Computed values

DFT (r2SCAN) predicts that ZrNb2Mn3 (space group P4/mmm) has a total magnetic moment per atom of 0.79 μB per atom.
r2SCAN+rVV10 gives CoPSrZn (space group P4/nmm, no. 129) a total magnetic moment per atom of 0.12 μB per atom.
DFT (r2SCAN) gives Co3Ir2 (space group C2/m) a total magnetic moment per atom of 1.41 μB per atom.
r2SCAN+U+rVV10 predicts that Br6HgTi2 (space group C2/m, no. 12) has a total magnetic moment per atom of 0.22 μB per atom.